Simulation summary

crystal  space group  case  functional  result
CoFeLa2Si2  #115  Si-site Ga (Ga_Si), 1/8 substitution  DFT (PBE)  lattice parameter a 4.061 Å; lattice parameter c 7.345 Å; mean distance between the dopant and its 4 nearest neighbours 2.447 Å; volumetric strain based on volume per atom 0.716 %
Ga2CO  #160  -  DFT (PBEsol)  lattice parameter a 3.292 Å; lattice parameter c 15.76 Å
ordered Mg0.125Zn0.875O  #156  Zn-site Fe (Fe_Zn) (site 7 of 7), 1/21 substitution  DFT (PBEsol)  lattice parameter a 3.242 Å; lattice parameter c 20.79 Å; mean distance between the dopant and its 4 nearest neighbours 1.952 Å; volumetric strain based on volume per atom 0.278 %
AlGa3P4  P-43m  Ni substituting for Ga, 1 in 12  r2SCAN meta-GGA  lattice parameter a 5.442 Å; mean distance between the dopant and its 4 nearest neighbours 2.267 Å; volumetric strain based on volume per atom -0.951 %
SbBiSeTe2  #160  -  PBE+D3(BJ)  lattice parameter a 4.244 Å; lattice parameter c 29.51 Å; calculated density 7.196 g/cm^3; mean NN distance 3.018 Å; mean interlayer distance 9.836 Å
Cu2SrO3  #59  -  DFT (PBE)  lattice parameter a 3.978 Å; unit-cell edge length b 11.57 Å; lattice parameter c 3.575 Å
ordered W0.5Mo0.5Si2  #3  -  DFT (PBEsol)  lattice parameter a 6.592 Å; unit-cell edge length b 4.582 Å; lattice parameter c 7.935 Å
ordered Hf0.5Zr0.5SeTe  #10  -  r2SCAN+D3(BJ)  lattice parameter a 6.581 Å; unit-cell edge length b 3.871 Å; lattice parameter c 6.692 Å
InTeI  -  Te-site Sb (Sb_Te) in a sheet, 25% Sb doping  DFT (PBE)  lattice parameter a 7.695 Å; thickness between the outermost atoms 4.905 Å; mean distance between the dopant and its 3 nearest neighbours 2.940 Å; relative change in area per atom -1.026 %
Ni3CoGe2Si2  #6  -  DFT (PBEsol)  lattice parameter a 5.238 Å; unit-cell edge length b 3.299 Å; lattice parameter c 5.717 Å; conventional unit cell angle β 90.03 deg
ordered Sc4.5Al4.5SN8  #157  large pair separation  DFT (PBE)  lattice parameter a 5.798 Å; lattice parameter c 16.39 Å; closest separation of the S atom pair 5.418 Å
Co2Li  #194  Co-site Ni (Ni_Co) (site 1 of 2), 12.5% Ni doping  DFT (PBEsol)  lattice parameter a 4.637 Å; lattice parameter c 7.650 Å; mean distance between the dopant and its 6 nearest neighbours 2.368 Å; volumetric strain based on volume per atom -0.035 %